DFT results

## gaseous LaCl3(PMe3)
PBE0-D3(BJ) results
dipole moment: 2.59 D
HOMO level: -7.76 eV
calculated HOMO-LUMO separation: 6.57 eV
ZPE: 306.6 kJ/mol
standard molar entropy S°_m(298 K): 511 J/(mol K)
ω of the strongest IR band (harmonic): 304 1/cm

## gaseous Zr(OH), name: hydroxozirconium
ωB97M-V without VV10//ωB97X-D3(BJ) results
dipole moment: 0.81 D